DFT results

r2SCAN predicts that Pr3O4Br (Cmcm) (remark: without LO-TO splitting) has a maximum zone-center phonon frequency (no LO-TO splitting) of 567 cm^-1.

r2SCAN+rVV10 predicts that Bi2TeS2 (R3m) (remark: without LO-TO splitting) has a maximum zone-center phonon frequency (no LO-TO splitting) of 243 cm^-1.

r2SCAN+U predicts that NiGeO3 (R-3) (remark: without LO-TO splitting) has a maximum zone-center phonon frequency (no LO-TO splitting) of 707 cm^-1.

r2SCANh predicts that lutetium copper sulfide (LuCuS2) (P3m1) (remark: without LO-TO splitting) has a maximum zone-center phonon frequency (no LO-TO splitting) of 348 cm^-1.

r2SCANh predicts that indium gallium selenide (InGaSe3) (P6_1) (remark: without LO-TO splitting) has a maximum zone-center phonon frequency (no LO-TO splitting) of 274 cm^-1.

r2SCAN predicts that zircon-type scandium arsenate (I4_1/amd) (remark: without LO-TO splitting) has a maximum zone-center phonon frequency (no LO-TO splitting) of 910 cm^-1.

r2SCAN+U predicts that calcium manganese titanium oxide (Ca2MnTiO5) (Ima2) (remark: without LO-TO splitting) has a maximum zone-center phonon frequency (no LO-TO splitting) of 807 cm^-1.

r2SCAN predicts that TlZnAsO4 (P2_1) (remark: without LO-TO splitting) has a maximum zone-center phonon frequency (no LO-TO splitting) of 867 cm^-1.